First-principles data

α-cristobalite SiO2(101) slab with single (Q3) silanols at a coverage of 4.9 nm⁻², C atom (in C2H5Al; bonded to 2 H and Al) of the adsorbed product of the step O-AlMe2* + H → O-AlMe(CH2)* + H2 (earlier: AlMe3 monomer binds at O-H and loses Me as CH4), coverage 0.61 per nm² by PBEsol ΔSCF on r2SCAN+rVV10 geometries (remark: its lab check passed, but had no case like this; the product may have lower forms; less sure, as electrons probably drifted into a level that the hole pulls down; about the mean of a spin-split line) -> core-level C 1s binding energy (from the vacuum level of the adsorbate-free surface, calibrated to one measured line) 290.02 eV
bare Ru(0001) slab, C atom (in C3H9Si; bonded to 3 H and Si) of reacted SiMe3Cl (split into C3H9Si (on Ru) and Cl (on Ru)), coverage 0.99 per nm² by PBEsol ΔSCF on r2SCAN+rVV10 geometries (remark: its lab check passed, but had no case like this; other products may be lower) -> core-level C 1s binding energy (from the Fermi level, calibrated to one measured line) 283.55 eV